First-principles data

PET-OMAD-S (machine-learned potential) gives RbSr3ZnPAs2 (space group Pmm2, No. 25) an atomic volume of 33.8 A^3/atom.

DFT-PBEsol gives Ba2PdO4 (space group Cmmm, No. 65) an atomic volume of 19.3 A^3/atom.

hybrid DFT (HSE06) gives B2CO (space group I-42d) (at 5 GPa) a calculated band gap Eg of 4.24 eV.

DFT-PBEsol gives BaIn2S2Se2 (space group Cccm, No. 66) (remark: without LO-TO splitting) a top zone-centre optical mode of 328 cm^-1.